DFT results

We ran LDA+U on CrTlO2Cl2 (Pmm2, orthorhombic) and found that its largest spin moment on one atom is 2.955 μB. We ran HSE06 hybrid DFT on a Hf(La) center in PtRh2LaB (P2/m, monoclinic) (1 in 6) (remark: doubtful: it includes the strain energy of another functional's geometry) and found that its substitution energy is 0.27 eV.